[r2SCAN+rVV10] Mo (110), bare, full inhibitor layer of CF3C2H4SH (bound by CF3C2H4SH → C3H4SF3* + ½ H2), 1.54 nm² cell, 5.9 molecules per nm² (remark: its electronic state is in doubt): mean length of the S-Mo bonds to the surface = 2.48 Å, mean Bader charge of a molecule's largest adsorbed fragment = -0.63 e, change in the cell's dipole moment from the uninhibited surface (positive if its positive end points outward) = -0.23 e Å